Simulation summary

orthorhombic MgCd$_3$O$_4$ in Pmmm, no. 47 by DFT (PBEsol) → formation energy -1.44 eV/atom
MnCo2AuN in P4/mmm by DFT (PBEsol) → formation energy -0.14 eV/atom
rhombohedral RbBaSrO$_6$Cl in R3m, no. 160 by GW (G₀W₀@PBE) → calculated smallest direct gap 3.206 eV
monoclinic CsTaOCl$_4$ in C2, no. 5 by DFT (PBEsol) → shear modulus (Hill average) 8.09 GPa, Young's modulus (Hill average) 19.45 GPa, Poisson's ratio (Hill average) 0.202, longitudinal speed of sound in a polycrystal 2.282 km/s, transverse speed of sound in a polycrystal 1.394 km/s, elastic Debye temperature 153.0 K